Computed values

crystal  symmetry  method  result
VNICl3  P-1, No. 2  r²SCAN+D3(BJ)  frequency of the lowest Γ-point optical mode (negative values denote imaginary frequencies) 45.29 1/cm
Ti6NbMo2Ni3  Cmmm, No. 65  HISS  calculated bandgap 0.00 eV